First-principles data

sodium magnesium cadmium phosphide (Na₂MgCdP₂) [Ibam] by r2SCAN+rVV10 → magnetic moment 0.00 μB/atom
Sc2Br3Cl3 [R3] by r2SCAN+D4 → magnetic moment 0.00 μB/atom